Simulation summary

r²SCAN+rVV10 run on Ta4CoAl (P4/mcc), (101) surface, 7.8 Å film finished: E_vac − EF = 4.43 eV
HSE06 hybrid DFT run on SrRh₂B₂(010) surface (No. 70), 7.0 Å thin film finished: E_vac − EF = 3.75 eV
HSE12s run on Hf₄NbS₁₀ (No. 12), 2D sheet, 2 layers thick finished: E_vac − EF = 5.53 eV
HSE06 hybrid DFT run on Fe2Co (P-6m2), (11-20) surface, 7.3 Å film (remark: doubtful: the cells may differ in a second way, such as a distortion that only some of them made, so their differences needn't come from the stated change) finished: E_vac − EF = 3.76 eV
r²SCAN+SOC run on BaRu₂Ge₂(010) surface (No. 70), 10.5 Å thin film finished: E_vac − EF = 3.84 eV
HSE06 hybrid DFT run on β-Nb₂C(10-10) surface (No. 162), 6.2 Å thin film finished: E_vac − EF = 3.49 eV
HISS run on TaAuAg(110) surface (No. 129), 8.1 Å thin film finished: E_vac − EF = 4.34 eV
DFT-LDA run on Ta₃V(110) surface (No. 225), 9.1 Å thin film finished: E_vac − EF = 4.55 eV
GGA-PBEsol run on HfZrTaSe₆, 2D sheet finished: E_vac − EF = 5.07 eV
r²SCAN+SOC run on TaMo(110) surface (No. 99), 4.5 Å thin film finished: E_vac − EF = 4.55 eV
r²SCAN+rVV10 run on Co₆BSn₂(111) surface (No. 225), 4.3 Å thin film finished: E_vac − EF = 4.58 eV
r2SCAN meta-GGA run on Ta3Mo2Rh (Cmmm), (010) surface, 20.1 Å film finished: E_vac − EF = 4.80 eV
GGA-PBEsol run on Pd₅Ag₂(100) surface (No. 15), 12.3 Å thin film finished: E_vac − EF = 4.96 eV
TASK run on MgZrNi₂(010) surface (No. 38), 10.1 Å thin film finished: E_vac − EF = 3.34 eV
HSE06 hybrid DFT run on MoCo2Al (P4/mmm), (110) surface, 5.7 Å film finished: E_vac − EF = 4.59 eV
GGA-PBEsol run on WMoIrAg (Pmm2), (010) surface, 20.2 Å film finished: E_vac − EF = 5.03 eV
WC run on CaAu₂GaGe(100) surface (No. 129), 4.3 Å thin film finished: E_vac − EF = 3.81 eV
GGA-PBEsol run on Sr₂Pd₄P₃(100) surface (No. 119), 4.2 Å thin film finished: E_vac − EF = 3.83 eV
r2SCAN meta-GGA run on ZrNbCGe(11-20) surface (No. 164), 6.5 Å thin film finished: E_vac − EF = 3.65 eV
HSE06 hybrid DFT run on FeIrB, (100) slab, about 8 Å thick, orientation given in the ordered crystal's axes, with cobalt in place of the outermost iron (remark: doubtful) finished: E_vac − EF = 4.97 eV
vdW-DF2 run on La3Ni3Ge2, (001) film, about 8 Å thick (on the ordered crystal's own axes) finished: E_vac − EF = 3.41 eV
r2SCAN meta-GGA run on FeAs₄(001) surface (No. 12), 18.6 Å thin film finished: E_vac − EF = 4.93 eV
GGA-PBEsol run on Al₂B₂P₃Sb(11-20) surface (No. 160), 5.5 Å thin film finished: E_vac − EF = 5.07 eV
HSE06 hybrid DFT run on Hf2Si, (10-10) film, about 12 Å thick, with Zr for the outermost Hf finished: E_vac − EF = 3.71 eV